First-principles data

Ca2BiF (space group P21/c), at 300 K by r²SCAN+rVV10 => frequency ω at which the normalized cumulative κL of 100 nm grains reaches 50% 41 1/cm, frequency ω at which the normalized cumulative κL of 100 nm grains reaches 90% 203 1/cm
CaTaSbO₆ (space group P-31c, no. 163), at 300 kelvin by r2SCAN => lattice thermal conductivity κL 6.4 W m-1 K-1, isotopically pure lattice thermal conductivity 6.4 W m-1 K-1, lattice thermal conductivity at a grain size of 100 nm 4.2 W m-1 K-1, lattice thermal diffusivity αL 2.8 mm²/s, volumetric heat capacity at constant volume 2.31 MJ/(m³ K), Cv-weighted anharmonic phonon linewidth as % of frequency 1.6
TlBr₂ (space group Pnna, no. 52), mobile electrons by HSE06 + SOC => 300 K Seebeck coefficient when doped to 1e+18 carriers per cubic centimeter -426 μV K⁻¹, 300 K Seebeck coefficient when doped to 1e+19 carriers per cubic centimeter -234 μV K⁻¹, 300 K Seebeck coefficient when doped to 1e+20 carriers per cubic centimeter -90 μV K⁻¹, 300 K Seebeck coefficient when doped to 1e+21 carriers per cubic centimeter -50 μV K⁻¹
BeCr2O4 (space group Pnma) by r²SCAN+U => highest phonon frequency ω_max 991 1/cm, maximum ωLO(Γ) 988 1/cm, phonon band centre 486 1/cm, ΘD from the first moment of the phonon DOS 931 K, width of the widest forbidden frequency range between phonon bands 83 1/cm, ZPE 90.3 meV per atom
BiTeS (space group C2/m, no. 12) by HSE06 + SOC => undoped Seebeck coefficient along the best-conducting direction at 300 K -110 μV K⁻¹, undoped Seebeck coefficient along the best-conducting direction at 600 K -205 μV K⁻¹, undoped Seebeck coefficient along the best-conducting direction at 900 K -222 μV K⁻¹, Seebeck coefficient α without doping (second most conductive axis, T = 300 K) 101 μV K⁻¹, Seebeck coefficient α without doping (second most conductive axis, T = 600 K) 126 μV K⁻¹, Seebeck coefficient α without doping (second most conductive axis, T = 900 K) 137 μV K⁻¹
Ca₃MgMnO₆ (space group R-3c, no. 167) by r²SCAN+U => centroid of the Ca-projected phonon DOS 227 1/cm, centroid of the Mg-projected phonon DOS 324 1/cm, centroid of the Mn-projected phonon DOS 359 1/cm, centroid of the O-projected phonon DOS 413 1/cm
Ba₂MgBiAs (space group Cmc2₁, no. 36) by r²SCAN+rVV10 and r²SCAN => k²_max (thickness-shear mode) 7.9 %, maximum effective transverse piezoelectric stress constant of a clamped thin film 0.52 C/m², energy-harvesting figure of merit FOM_max 1.8 GPa
NaAl(PO₄)F (space group C2/c, no. 15) by r2SCAN => root-mean-square displacement of phosphorus atoms along a at 298 K 0.056 Å, u_rms(P) along b at 298 K 0.053 Å, u_rms,∥c(P, 298 K) 0.063 Å, root-mean-square displacement of oxygen atoms along a at 298 K 0.073 Å, u_rms(O) along b at 298 K 0.072 Å, u_rms,∥c(O, 298 K) 0.084 Å
SrCaCo(PO₄)₂ (space group P-1, no. 2) by r²SCAN+U => root-mean-square displacement of Sr along one axis at 0 K 0.043 Å, root-mean-square displacement of Ca along one axis at 0 K 0.048 Å, root-mean-square displacement of Co along one axis at 0 K 0.043 Å, root-mean-square displacement of P along one axis at 0 K 0.041 Å, root-mean-square displacement of O along one axis at 0 K 0.060 Å
Suzuki-type Li₆MgBr₈, holes by HSE06 + SOC => 300 K Seebeck coefficient when doped to 1e+18 carriers per cubic centimeter 652 μV K⁻¹, 300 K Seebeck coefficient when doped to 1e+19 carriers per cubic centimeter 454 μV K⁻¹, 300 K Seebeck coefficient when doped to 1e+20 carriers per cubic centimeter 261 μV K⁻¹, 300 K Seebeck coefficient when doped to 1e+21 carriers per cubic centimeter 98 μV K⁻¹
CrGeTe₃ (space group R-3, no. 148), at 600 kelvin by r²SCAN+rVV10 => phonon frequency below which 50% of the heat is carried 38 1/cm, phonon frequency below which 90% of the heat is carried 68 1/cm
SmCuSn (space group P6₃mc, no. 186) by r2SCAN => electron-phonon interaction constant λel-ph 0.09, partial λ of the lowest three phonon branches relative to λ_tot 21 %, superconducting critical temperature Tc in the absence of 4f moments 0.00 K, SC transition temperature including gap anisotropy in the absence of 4f moments 0.00 K, renormalized Sommerfeld coefficient γ0(1 + λep) 0.99 mJ/(K² mol of formula units), spin-summed Fermi-level DOS 0.13 per eV per atom
HgP₂ (space group R3m, no. 160) by r2SCAN => Kurtz–Perry effective second-harmonic generation coefficient dKP 239 pm/V, maximum SHG coefficient d for parallel pump and harmonic polarizations 364 pm/V, Miller's delta 0.061 pm/V
SrMgGe (space group Pnma), at 300 K by r2SCAN => lattice thermal conductivity along the a axis within a single 100 nm grain 2.3 W m-1 K-1, b-axis κph within one 100 nm crystallite 2.7 W m-1 K-1, lattice thermal conductivity along the c axis within a single 100 nm grain 2.1 W m-1 K-1
MgGaAlSe₄ (space group I-4, no. 82), holes by r²SCAN + SOC => 600 K Seebeck coefficient when doped to 1e+18 carriers per cubic centimeter 745 μV K⁻¹, 600 K Seebeck coefficient when doped to 1e+19 carriers per cubic centimeter 546 μV K⁻¹, 600 K Seebeck coefficient when doped to 1e+20 carriers per cubic centimeter 350 μV K⁻¹, 600 K Seebeck coefficient when doped to 1e+21 carriers per cubic centimeter 170 μV K⁻¹
Sr₂PdAuAs₂ (space group P-6m2, no. 187) by r2SCAN => intrinsic resistivity at 300 K 19.0 μΩ-cm
MgFeF4 (space group Cmmm) by r²SCAN+U (remark: without LO-TO splitting) => highest Γ-point phonon frequency 512 1/cm
Bi₃TeO₇ (space group C222₁, no. 20) by r2SCAN => ΔEf -1.15 eV per atom
Li2Pd (space group P6/mmm) by HSE06 + SOC => equilibrium electron-hole pair density of the undoped crystal at 300 K 9.4e+21 cm⁻³, equilibrium electron-hole pair density of the undoped crystal at 600 K 9.4e+21 cm⁻³, equilibrium electron-hole pair density of the undoped crystal at 900 K 9.4e+21 cm⁻³
Ca₂MgO₃ (space group P-3m1, no. 164), holes by HSE06 + SOC => 300 K Seebeck coefficient when doped to 1e+18 carriers per cubic centimeter 558 μV K⁻¹, 300 K Seebeck coefficient when doped to 1e+19 carriers per cubic centimeter 363 μV K⁻¹, 300 K Seebeck coefficient when doped to 1e+20 carriers per cubic centimeter 195 μV K⁻¹, 300 K Seebeck coefficient when doped to 1e+21 carriers per cubic centimeter 97 μV K⁻¹
MnPO₄ (space group C2/c, no. 15) by r²SCAN+U => centroid of the Mn-projected phonon DOS 270 1/cm, centroid of the P-projected phonon DOS 635 1/cm, centroid of the O-projected phonon DOS 522 1/cm
BaSiP2 (space group I-42d) by r²SCAN+rVV10 and r²SCAN => maximum longitudinal piezoelectric stress coefficient 0.38 C/m², maximum longitudinal piezoelectric strain constant 5.3 pC/N, largest shear piezoelectric modulus d 17.5 pC/N, hydrostatic charge coefficient dh (absolute value) 0.0 pC/N, maximum g33 over all directions 39.3 mV m/N, maximum thickness-mode electromechanical coupling coefficient k_t² 1.2 %
Sc₃P₂ (space group Pnma, no. 62) by r2SCAN => ρa(300 K) 120 μΩ-cm, electrical resistivity along the b axis at 300 K 34 μΩ-cm, ρc(300 K) 130 μΩ-cm
Ba₂Zn₂SbAsF₂ (space group P4mm, no. 99), at 300 kelvin by r2SCAN (remark: These force constants put the top of the spectrum at 286 cm⁻¹, where frozen waves give 309, so the fit is doubtful) => lattice thermal conductivity κL 3.0 W m-1 K-1, isotopically pure lattice thermal conductivity 3.0 W m-1 K-1, lattice thermal conductivity at a grain size of 100 nm 2.2 W m-1 K-1, lattice thermal diffusivity αL 1.7 mm²/s, volumetric heat capacity at constant volume 1.74 MJ/(m³ K), Cv-weighted anharmonic phonon linewidth as % of frequency 3.1
Y₄MgS₇ (space group Cm, no. 8) by HSE06 => clamped-ion dielectric permittivity ε(∞) 5.95, optical refractive index 2.44, birefringence Δn 0.083, reflectance in the transparent region below the gap 0.175, electronic polarizability volume 39.5 Å³ per formula unit
In₂GeS₄ (space group C2/m, no. 12) by r2SCAN (remark: has imaginary modes) => phonon ω_min (imaginary modes negative) -82 1/cm, highest phonon frequency ω_max 318 1/cm, maximum ωLO(Γ) 309 1/cm
KBiP₂S₆ (space group P2₁, no. 4), holes by HSE06 + SOC => 900 K Seebeck coefficient when doped to 1e+18 carriers per cubic centimeter 760 μV K⁻¹, 900 K Seebeck coefficient when doped to 1e+19 carriers per cubic centimeter 562 μV K⁻¹, 900 K Seebeck coefficient when doped to 1e+20 carriers per cubic centimeter 364 μV K⁻¹, 900 K Seebeck coefficient when doped to 1e+21 carriers per cubic centimeter 172 μV K⁻¹
SrCaZnAs₂ (space group Cmc2₁, no. 36), at 600 kelvin by r²SCAN+rVV10 => lattice thermal conductivity κL 1.4 W m-1 K-1, isotopically pure lattice thermal conductivity 1.4 W m-1 K-1, lattice thermal conductivity at a grain size of 100 nm 1.2 W m-1 K-1, lattice thermal diffusivity αL 0.82 mm²/s, volumetric heat capacity at constant volume 1.66 MJ/(m³ K), Cv-weighted anharmonic phonon linewidth as % of frequency 3.7
SnP₂Se₆ (space group R3, no. 146) by HSE06 => clamped-ion dielectric permittivity ε(∞) 7.57, optical refractive index 2.75, birefringence Δn 0.509, reflectance in the transparent region below the gap 0.218, electronic polarizability volume 38.4 Å³ per formula unit
SrRuO₃ (space group C2/m, no. 12) by r2SCAN => root-mean-square displacement of strontium atoms along a at 298 K 0.078 Å, u_rms(Sr) along b at 298 K 0.068 Å, u_rms,∥c(Sr, 298 K) 0.087 Å, root-mean-square displacement of ruthenium atoms along a at 298 K 0.057 Å, u_rms(Ru) along b at 298 K 0.050 Å, u_rms,∥c(Ru, 298 K) 0.053 Å
Ca2MoO5 (space group C2) by r2SCAN => clamped-ion dielectric permittivity ε(∞) 3.54, ionic dielectric constant 6.12, optical refractive index 1.88, birefringence Δn 0.138, reflectance in the transparent region below the gap 0.094, electronic polarizability volume 13.2 Å³ per formula unit
Ca4CeN4 (space group C2/m), at 300 K by r2SCAN => phonon frequency below which 50% of the heat is carried 62 1/cm, phonon frequency below which 90% of the heat is carried 204 1/cm